Computed values

r2SCAN+rVV10 predicts that C₁₁H₁₈O₄ (P1̄) has an average volume per atom of 8.0 Å³ per atom.
DFT-r2SCAN gives In3 Sn2 Sr2 (C2/m) an average volume per atom of 30.0 Å³ per atom.
DFT-r2SCAN predicts that TiMnGe (P-62m) has an average volume per atom of 15.3 Å³ per atom.
DFT-r2SCAN gives In1 Pd9 Zr2 (P4/mmm) an average volume per atom of 16.0 Å³ per atom.
DFT-r2SCAN gives La3 O12 Ru1 Sr3 Zn2 (Cm) an average volume per atom of 13.9 Å³ per atom.
DFT-r2SCAN gives Ag1 Ba1 Mg1 Zn2 (Imm2) an average volume per atom of 24.2 Å³ per atom.
DFT-r2SCAN predicts that Rh1 Ta2 Ti1 (P4mm) has an average volume per atom of 16.4 Å³ per atom.
r2SCAN+rVV10 predicts that Ge1 I2 Nd1 Sm1 (P3m1) has an average volume per atom of 34.7 Å³ per atom.
DFT-r2SCAN predicts that Ag1 Au14 Ge1 (Amm2) has an average volume per atom of 17.6 Å³ per atom.
DFT-r2SCAN gives Ag1 Al3 Ba2 Ge4 (P4̄m2) an average volume per atom of 22.8 Å³ per atom.
r2SCAN+rVV10 predicts that C4H6ClNO6S2 (P212121) has an average volume per atom of 11.4 Å³ per atom.
r2SCAN+rVV10 predicts that Pd2 Sb1 Sr2 (C2/c) has an average volume per atom of 24.7 Å³ per atom.